Computed values

| Formula | System | Theory | Remark | Ionization potential [eV] |
|---|---|---|---|---|
| ordered GaTe₀.₅Se₀.₅ | 2D slab | DFT-r2SCAN | doubtful | 5.39 |